First-principles data

Q: What does r2SCAN meta-GGA give for rhombohedral Hf$_{12}$C$_{8}$Sb$_{8}$Te (space group No. 166)?
A: The mean atomic volume is 20.6 A^3/atom.

Task: estimate the r2SCAN meta-GGA result for orthorhombic LiCu$_{2}$PS$_{4}$ (space group No. 31).
Answer: mean atomic volume 19.0 A^3/atom

Task: estimate the r2SCAN+rVV10 result for NaCa3C16Cl3 (space group P3m1).
Answer: mean atomic volume 14.7 A^3/atom

Q: What does r2SCAN meta-GGA give for hexagonal Ba$_{3}$Si$_{2}$O$_{7}$ (space group No. 194)?
A: The mean atomic volume is 16.6 A^3/atom.